Simulation summary

formula	symmetry	system	method	remark	result
platinum dialuminide (PtAl2)	No. 225	fluorite-type structure, in tension along [100], other stresses relaxed	r2SCAN	past the first instability in r2SCAN	bond length d of the most stretched Al–Al pair at a tensile strain of 25% 3.687 Å; bond length d of the most stretched Al–Al pair at a tensile strain of 27.5% 3.761 Å; bond length d of the most stretched Al–Al pair at a tensile strain of 30% 3.834 Å; bond length d of the most stretched Al–Al pair at a tensile strain of 32.5% 3.908 Å; bond length d of the most stretched Al–Al pair at a tensile strain of 35% 3.982 Å; bond length d of the most stretched Al–Al pair at a tensile strain of 37.5% 4.056 Å
Al	Fm-3m	in shear on (111) along [1-10], other stresses relaxed	r2SCAN	past the first instability in r2SCAN	Al–Al distance for the most elongated Al–Al neighbor pair under 17.5% shear strain 3.109 Å; Al–Al distance for the most elongated Al–Al neighbor pair under 18.6% shear strain 3.134 Å; Al–Al distance for the most elongated Al–Al neighbor pair under 21% shear strain 3.187 Å; Al–Al distance for the most elongated Al–Al neighbor pair under 24.5% shear strain 3.267 Å
scandium trialuminide (Al3Sc)	No. 221	L12 structure, in tension along [100], other stresses relaxed	r2SCAN	past the first instability in r2SCAN	bond length d of the most stretched Al–Al pair at a tensile strain of 30% 3.307 Å; bond length d of the most stretched Al–Al pair at a tensile strain of 32.5% 3.346 Å; bond length d of the most stretched Al–Al pair at a tensile strain of 35% 3.384 Å